Calculated properties

crystal	symmetry	case	method	remark	result	experiment
trigonal Rb$_3$As$_5$O$_9$	P31m, trigonal	-	SevenNet-l3i5 (machine-learned potential)	without LO-TO splitting	top zone-centre optical mode 803 cm-1	-
rhombohedral PdCoAl$_4$	R-3m, rhombohedral	at a pressure of 10 GPa	PBEsol	-	atomic volume 14.8 Å3/atom	-
tetragonal ordered CdS$_{0.25}$Se$_{0.75}$	P4/mmm, tetragonal	-	rVV10	-	atomic volume 23.3 Å3/atom	-
wurtzite GaAs	P63mc	-	GFN1-xTB (tight binding)	-	B$_0$ 56 GPa	GaAs (zincblende, F-43m): bulk modulus = 75.3 GPa
Pt3Zn7	Im-3m	-	PET-OMAD-S (machine-learned potential)	-	B$_0$ 92 GPa	-
trigonal Nb$_4$CN$_3$	P3m1, trigonal	P3m1-ordered, unlike-pair fraction 25%	r²SCAN+D3(BJ)-ATM	-	average DOS within approximately ±0.4 eV of the Fermi level 0.388 states/eV per atom; E − E(P-6m2 ordering) -32.53 meV/atom	-
orthorhombic ordered In$_{0.75}$Ga$_{0.25}$	Cmmm, orthorhombic	-	r2SCAN	-	average DOS within approximately ±0.2 eV of the Fermi level 0.413 states/eV per atom	-
As2Sb2S3Se3	R3m	at 1 GPa	PBE+D3(BJ)	-	cell length a 3.802 Å; lattice parameter c 53.68 Å; volumetric mass density 5.384 g/cm³; nearest-neighbor distance averaged over all atoms 2.651 Å; mean distance d$_{avg}$ of the 6 nearest atoms from the As site 2.684 Å	-
MnTe	P63/mmc	-	PBEsol	-	cell length a 3.988 Å; lattice parameter c 6.240 Å; volumetric mass density 7.053 g/cm³; nearest-neighbor distance averaged over all atoms 2.781 Å	a = 4.143 Å (α, NiAs type, 293 K), density = 6.14 g/cm³ (α, NiAs type, from older lattice constants, X-ray lattice constants)
orthorhombic CSi$_{11}$	Pmm2, orthorhombic	-	SevenNet-0 (machine-learned potential)	-	atomic volume 18.4 Å3/atom	-
Sn$_2$SO	-	two-dimensional (2D) nanosheet, isotropic in-plane strain of +1%	PBE+D3(BJ)	-	calculated E$_{gap}$ 1.63 eV	-
rhombohedral SnGeCS	R3m, rhombohedral	at a pressure of 4 GPa	r2SCAN	-	average DOS within approximately ±0.2 eV of the Fermi level 0.201 states/eV per atom	-